First-principles data

| Formula | Space group | Case | experimental value | Method | Remark | Result |
|---|---|---|---|---|---|---|
| CdGeSe₄Zn | I-4 | - | - | r2SCAN+D3(BJ)-ATM | - | mean electronic relative permittivity 6.397; long-wavelength refractive index (mean over directions) 2.529 |
| BeTe₂Zn | Pmn2₁ | under uniaxial strain of +1.2% in the [001] direction | - | r2SCAN+D3(BJ)-ATM | - | mean electronic relative permittivity 7.370; long-wavelength refractive index (mean over directions) 2.715 |
| GaAl3P2Sb2 | P-4m2 | +2% uniaxial strain along [001], other dimensions held | - | DFT-PBEsol | doubtful | mean electronic relative permittivity 11.54; long-wavelength refractive index (mean over directions) 3.397 |
| C₂CuNa | P4/mmm | -2% (110) biaxial strain | - | DFT-PBEsol | doubtful | mean electronic relative permittivity 5.139; long-wavelength refractive index (mean over directions) 2.267 |
| Ta₂O₅ (tantala) | Cmmm | - | Ta2O5 (phase not stated): electronic permittivity = 4.84 (refractive index squared), refractive index = 2.28 (at 400 nm) | DFT (LDA) | - | mean electronic relative permittivity 5.550; long-wavelength refractive index (mean over directions) 2.356 |
| CsF₄Ga | P4/mmm | - | - | DFT-PBEsol | - | mean electronic relative permittivity 2.394; long-wavelength refractive index (mean over directions) 1.547; birefringence (extraordinary less ordinary index) -0.017 |
| Br₂ClCs₃I₃K₃ | Cm | - | - | DFT-PBEsol | - | mean electronic relative permittivity 2.797; long-wavelength refractive index (mean over directions) 1.673 |
| AgCd2AlS4 | I-42m | - | - | DFT-PBEsol | doubtful | mean electronic relative permittivity 6.223; mean lattice thermal conductivity at 300 K 2.936 W/(m K); lattice thermal conductivity across the c axis at 300 K 3.052 W/(m K); lattice thermal conductivity along the c axis at 300 K 2.703 W/(m K); mean lattice thermal conductivity at 300 K with a single isotope of each element 2.958 W/(m K); long-wavelength refractive index (mean over directions) 2.495 |
| Rb2ZnCl4 | I4/mmm | - | - | LDA+U | - | mean electronic relative permittivity 2.947; long-wavelength refractive index (mean over directions) 1.717; birefringence (extraordinary less ordinary index) -0.041 |
| LiAgGa2Se4 | I-42m | on the lattice of LiAgGa2S4 | - | DFT-PBEsol | doubtful | mean electronic relative permittivity 7.519; long-wavelength refractive index (mean over directions) 2.742 |
| ScRbO2 | P63/mmc | - | - | PBEsol+U | doubtful | mean electronic relative permittivity 4.100; long-wavelength refractive index (mean over directions) 2.025 |
| In₂S₄Te | I4/m | - | - | DFT-PBEsol | - | mean electronic relative permittivity 8.313; long-wavelength refractive index (mean over directions) 2.883 |
| ordered PbSe₀.₂Te₀.₈ | C2/m | +1% (010) biaxial strain | - | DFT-PBEsol | doubtful | mean electronic relative permittivity 28.32; long-wavelength refractive index (mean over directions) 5.322 |
| Mg₄O₃S₅ | R3 | - | - | DFT-PBEsol | - | mean electronic relative permittivity 5.825; long-wavelength refractive index (mean over directions) 2.413; birefringence (extraordinary less ordinary index) 0.183 |
| MgN₄Y₂Zr | I-42m | - | - | DFT (LDA) | - | mean electronic relative permittivity 6.520; long-wavelength refractive index (mean over directions) 2.554; birefringence (extraordinary less ordinary index) 0.056 |
| GaN₆Sc₅ | Cm | - | - | r2SCAN+D3(BJ)-ATM | - | mean electronic relative permittivity 6.062; long-wavelength refractive index (mean over directions) 2.462 |
| SrSnO3 | Cmcm | - | - | N12 | - | mean electronic relative permittivity 4.109; long-wavelength refractive index (mean over directions) 2.027 |
| Ga₂SSeTe | Cm | - | - | DFT-PBEsol | doubtful | mean electronic relative permittivity 8.838; mean lattice thermal conductivity at 300 K 4.556 W/(m K); mean lattice thermal conductivity at 300 K with a single isotope of each element 4.652 W/(m K); long-wavelength refractive index (mean over directions) 2.973 |
| Al₂Ca₃Te₆ | R3 | (0001) biaxial strain, ε∥ = -3%, ε⊥ = 0 | - | DFT-PBEsol | doubtful | mean electronic relative permittivity 7.581; long-wavelength refractive index (mean over directions) 2.753 |
| Cl₆HgNa₂Pb | R3 | under uniaxial strain of +0.75% in the [1-100] direction | - | SOGGA | - | mean electronic relative permittivity 3.863; long-wavelength refractive index (mean over directions) 1.965 |
| GaGe₃Lu₃O₁₄Si | C2/m | - | - | DFT-r2SCAN | - | mean electronic relative permittivity 4.066; long-wavelength refractive index (mean over directions) 2.016 |
| CaRaSeTe | R3m | - | - | r2SCAN+D3(BJ)-ATM | - | mean electronic relative permittivity 5.323; long-wavelength refractive index (mean over directions) 2.307; birefringence (extraordinary less ordinary index) 0.027 |
| SrCaCl2Br2 | P-1 | - | - | DFT-r2SCAN | - | mean electronic relative permittivity 2.915; long-wavelength refractive index (mean over directions) 1.707 |
| SrTiO₃ (STO) | R-3c | - | SrTiO3 (Pm-3m): electronic permittivity = 6.1 (from refractive index squared), refractive index = 2.409 (single crystal, at 589 nm); SrTiO3 (phase not stated): size of the birefringence = 0.0024 (single crystal, fully 18O-substituted, approximate low-temperature maximum, under 1.40 kV/cm along [110], rotating analyzer) | DFT-PBEsol | - | mean electronic relative permittivity 6.321; long-wavelength refractive index (mean over directions) 2.514; birefringence (extraordinary less ordinary index) -0.007 |
| B₂CdGeO₆ | R-3 | - | - | LDA+U | - | mean electronic relative permittivity 3.735; long-wavelength refractive index (mean over directions) 1.933; birefringence (extraordinary less ordinary index) -0.131 |
| CsLiS₂Zn | C2/c | - | - | DFT-r2SCAN | - | mean electronic relative permittivity 4.225; long-wavelength refractive index (mean over directions) 2.056 |
| KNaTe | P-62m | - | - | DFT-PBEsol | doubtful | mean electronic relative permittivity 4.821; long-wavelength refractive index (mean over directions) 2.196 |
| BaYAgSTeSe | Cmc21 | - | - | DFT-r2SCAN | - | mean electronic relative permittivity 6.797; long-wavelength refractive index (mean over directions) 2.607 |
| AuClI₂Na₄ | P2/m | - | - | DFT-r2SCAN | - | mean electronic relative permittivity 3.552; long-wavelength refractive index (mean over directions) 1.885 |
| ordered MgSi₀.₇₅Ge₀.₂₅N₂ | P1 | - | - | DFT-PBEsol | - | mean electronic relative permittivity 4.567; long-wavelength refractive index (mean over directions) 2.137 |
| NaGaIn2F6 | R-3m | - | - | DFT-r2SCAN | - | mean electronic relative permittivity 3.292; long-wavelength refractive index (mean over directions) 1.815; birefringence (extraordinary less ordinary index) -0.001 |
| CuKMgS₂ | P2/c | - | - | DFT-PBEsol | - | mean electronic relative permittivity 4.479; long-wavelength refractive index (mean over directions) 2.116; lowest optical phonon at the zone centre (negative if imaginary) 12.22 cm⁻¹ |